DFT results

We ran GFN1-xTB (tight binding) on Pb3SnSe2Te2 (P4/mmm) (uniaxial [110] strain of -1.5%) and found that its strain energy is 6.271 meV per atom and its σ (uniaxial, tension positive) is -4.934 GPa.